diamond cubic elemental silicon, substitutional vanadium, charge 0, spin 1/2, about D2d symmetry, nucleus: Si with 3 Si at 2.35 Å and 1 V at 2.45 Å, 2.45 Å from the atom with the most spin, mean of 4 alike by PBEsol on HSE06 geometries (remark: the ground state is unsure; not a gapped ground state in this method; sensitive to the k-mesh) => site spin magnetisation (Voronoi-cell integration) -0.016 electrons